Calculated properties

| crystal | symmetry | system | theory | result |
|---|---|---|---|---|
| InAl2P2Sb | I-4m2 | (100) surface, 6.2 Å film | LAK | electron affinity (EA) 4.72 eV |
| orthorhombic RuSiTa(010) surface | Pnma, No. 62 | thickness t = 5.8 Å | r²SCAN+SOC | D(E) averaged from about 0.2 eV below to about 0.2 eV above E_F 0.861 states/eV per atom |